Simulation summary

Calculations on La2GdO3 (P-3m1) with r2SCAN meta-GGA yield a ΔH_f of -3.06 eV per atom.
Calculations on ThGeO4 (I41/amd) with r2SCAN meta-GGA yield a ΔH_f of -3.02 eV per atom.
With r2SCAN+rVV10, we obtain for Ta3Se (P4/nmm) a ΔH_f of -0.41 eV per atom.
Measurements on GeTe (R3m) find a formation enthalpy of -32.64 kJ/mol, or -0.16912 eV/atom (298 K). With r2SCAN+rVV10, we obtain for α-germanium telluride a ΔH_f of -0.04 eV per atom.
With r2SCAN meta-GGA, we obtain for tusionite (MnSn(BO3)2) a ΔH_f of -2.28 eV per atom.
Calculations on NaBa4Cd3 (P4/mmm) with r2SCAN meta-GGA yield a ΔH_f of -0.28 eV per atom.
With r2SCAN meta-GGA, we obtain for ordered Hf0.8Zr0.2N (I4/m) a ΔH_f of -1.90 eV per atom.
Calculations on RaZr2O5 (C2/m) with r2SCAN meta-GGA yield a ΔH_f of -3.53 eV per atom.
With r2SCAN+rVV10, we obtain for Sr2Bi2S5 (P-3m1) a ΔH_f of -1.31 eV per atom.
Calculations on PbLa2Te4 (C2/m) with r2SCAN+rVV10 yield a ΔH_f of -1.37 eV per atom.
With r2SCAN+rVV10, we obtain for LiPd2Ag3 (P4/mmm) a ΔH_f of -0.10 eV per atom.
With r2SCAN meta-GGA, we obtain for Sr2InOsO6 (P21/c) a ΔH_f of -2.24 eV per atom.
Calculations on La10Bi8O27 (P1) with r2SCAN meta-GGA yield a ΔH_f of -2.66 eV per atom.
In the lab, PbS (Fm-3m) shows a formation enthalpy of -100 kJ/mol (298 K). With rev-vdW-DF2, we obtain for galena (lead sulfide) (Fm-3m) a ΔH_f of -0.60 eV per atom.
With r2SCAN meta-GGA, we obtain for SnIrTe (P2_1/c) a ΔH_f of -0.39 eV per atom.
Calculations on Ag2GaAlSe2S2 (C2) with HSE06 hybrid DFT yield a ΔH_f of -0.72 eV per atom.